Simulation summary

According to RPBE-D3//r2SCAN+rVV10, SiMe2(NMe2)2 adsorbed on bare amorphous InGaZnO4 (not dissociated, surface concentration 0.86E14 cm-2) (remark: not checked against measurements; one small patch, and a learned potential made the glass) has an E_ads (negative for stable adsorption) of -1.83 eV.

According to scalar-relativistic CCSD(T), the sodium–titanium neutral-atom pair in isolation (lowest state found, classical two-body scattering using the repulsive portion of V(R), COM collision energy) (remark: not checked against measurements; less sure, as one determinant describes the pair poorly) has a σm at 100 eV of 2.90 Å², a σm at 300 eV of 1.49 Å², a σm at 1000 eV of 0.690 Å² and a σm at 3000 eV of 0.299 Å².

At the r2SCAN+rVV10 level, Al0.83Sc0.17N:Ga (50 cat%), layered hexagonal structure with the layers fixed flat (fully relaxed, single Ga24Al16Sc8N48 SQS) (remark: the same calculation in HSE06 missed its lab check) shows a computed electronic band gap (counting any defect levels) of 2.5 eV.

According to PW6B95-D3(BJ)//ωB97X-D3(BJ), Al(C2H5)3 + N2H4 → Al(NH2NH)(C2H5)2 + C2H6 (gas-phase protonolysis) (remark: the same calculation in ωB97M-V missed its lab check on activation energies) has a 298 K activation enthalpy for the singlet channel measured from the separated-reactant asymptote of 10.2 kJ mol⁻¹.

According to transition-state theory on r2SCAN+rVV10, the reaction Ru(acac)2(CO)2 → Ru(acac)2(CO)* + CO* (Ru(acac)2(CO)2 = bis(acetylacetonato)dicarbonylruthenium) at a full inhibitor layer of aniline (bound by aniline → C6H6N* + ½ H2; 1.9 per nm²) on Ru(0001) (clean surface) (surface cell area 1.57 nm², p = 10 Pa) (remark: not checked against measurements; with estimated vibrations) has an Arrhenius activation energy of the reaction from the adsorbed state at 250 °C of 0.25 eV, a log10 of the prefactor of the reaction from the adsorbed state in s⁻¹ at 250 °C of 13.1, a log k (base 10, k in s⁻¹) for the surface reaction from the adsorbed state at 250 °C of 10.7, a log10(k_−1/s⁻¹) for the reverse step at 250 °C of 10.1 and a log10 of the site-normalised forward rate (s⁻¹) at 250 °C, reverse step neglected of 4.1.

According to rev-vdW-DF2, the ligand dissociation step Al(CH3CH(CH2)CH3)(CH3)_ads → Al(CH3)_ads + CH3CH(CH2)CH3_ads on the Al-terminated Al3Ta(110) slab (remark: this method puts whole depositions too far uphill) has a surface reaction energy ΔE, each adsorbate in its own cell of 0.25 eV.

At the r2SCAN+rVV10 level, the (001) surface of rutile (P42/mnm) TiO2 (with water at a chemical potential of -1.5 eV from a free molecule's energy at 0 K, lowest termination found) (remark: this method missed its lab check) shows a surface energy of 1.61 J/m².

According to r2SCAN+rVV10, H2O adsorbed on the clean Cu(111) surface (not dissociated, surface concentration 1.14E14 cm-2) has a total Bader charge summed over the adsorbate atoms, net of nuclear charge of 0.02 e and a ΔΦ of -0.57 eV.

According to HSE06-D3(BJ)//r2SCAN+rVV10, the reaction B2H6(g) → BH3* + BH3(g) (dissociative adsorption; one BH3 stays on the Si atom) at the two atoms of one dimer (bare Si and bare Sb) on otherwise hydrogen-covered silicon (001)-(2×1) surface (2.36 nm² surface cell) (remark: not checked against measurements; other bonds change too; the surface rearranged as it relaxed) has a reaction energy from separated reactants to separated products of 1.25 eV.

According to HSE06-D3(BJ) on r2SCAN+rVV10 geometries, bilayer MoS2 (0° twist, halfway between AbA BcB and AbA CaC) (under a normal load of 1 GPa, stacking sequence read from the bottom, uppercase = anion) (remark: not checked against measurements; sensitive to the layer spacing, which this method didn't relax) has an energy (enthalpy) difference with respect to the AbA BcB configuration of 31.38 meV per unit cell.

According to r2SCAN+rVV10, the reaction HfCl4 → HfCl3* + Cl* on ZnO(0001) (wurtzite, hydroxylated, bridging OH 5.6/nm²) (1.08 nm² supercell) (remark: this method missed its lab check on barriers; includes a rearrangement of the surface; the polar slab has an unscreened field) has a barrier height measured from the adsorbed state of 0.49 eV.

According to HSE06 on r2SCAN geometries, an O atom (neighbours Zn at 2.02 Å (which has 4 O), In at 2.10 Å (5 O), In at 2.32 Å (6 O), In at 2.57 Å (7 O); 2.91 Å from the defect) at an O vacancy (charge +1; the missing O was bonded to 2 In and 1 Ga; nearest metals Ga at 1.9 Å, In at 2.2 Å, In at 2.6 Å, In at 3.5 Å and In at 3.7 Å) in amorphous multicomponent oxide with In, Ga and Zn cations in a mole ratio of 3:1:1 (remark: a learned potential made the glass; it may ionize in a larger cell; this form is never the stable one in HSE06) has a spin-up minus spin-down s-electron count in the atomic PAW sphere of 0.007 electrons and a p spin population ρp inside the atom's PAW sphere of 0.031 electrons.

According to CCSD(T)//PBE0-D3(BJ), the gas-phase reaction WF3(OH)3 → WF3(OH)2 + OH (remark: not checked against measurements) has an enthalpy of bond dissociation at 298 K of 363.1 kJ mol⁻¹.

At the RPBE-D3(0) on r2SCAN+rVV10 geometries level, one H2 molecule on free-standing monolayer 1H-WS2 with one S vacancy in the upper face (remark: r2SCAN+rVV10 missed its lab check on the few such cases measured; the molecule can also react with the sheet) shows an adsorption energy (in its physisorption well on the upper side, negative if bound) of -0.106 eV.

According to r2SCAN on r2SCAN+rVV10 geometries, 2H-MoSe2 (P63/mmc) with Re on 3.12% of the Mo sites (5.0×10²⁰ cm⁻³) (bulk layered crystal, periodic array of neutral dopants, at the undoped r2SCAN+rVV10 lattice) (remark: not checked against measurements) has a SOC correction to EF − EC in a rigid-band model of the pristine host at equal electron density of 0.000 eV.

According to HSE06 on r2SCAN geometries, a Ga atom (bonded to 4 O at 1.82 to 1.94 Å) in amorphous In-Ga-Zn oxide (In:Ga:Zn = 2:3:1) (defect-free, quenched sample 2) (remark: such values missed their lab check; a learned potential made the glass) has a ⁷¹Ga quadrupole coupling constant (C_Q) of -27.6 MHz.